Calculated properties

Crystal	Space group	Method	Photomask dense-line image contrast [%]	Mask's best-focus shift between two pitches [nm]
HfIrAs	Pnma, orthorhombic	Meep, on r²SCAN	98.3	6.2
Y<sub>4</sub>TaN<sub>5</sub>	I4, tetragonal	Meep, on r²SCAN	99.9	11.0
Ir2Pt4InSn	P4/mmm	Meep, on r²SCAN	97.5	5.9
HfCuSi	Pnma	Meep, on r²SCAN	94.8	6.4
BaIr<sub>2</sub>Si<sub>2</sub>	P2<sub>1</sub>/c, monoclinic	Meep, on r²SCAN	97.9	5.7
LiIrIn2	Fm-3m	Meep, on r²SCAN+rVV10	92.0	7.4